DFT results

- Y4N2STe2 (space group C2/m): HSE calculated electronic band gap 1.6 eV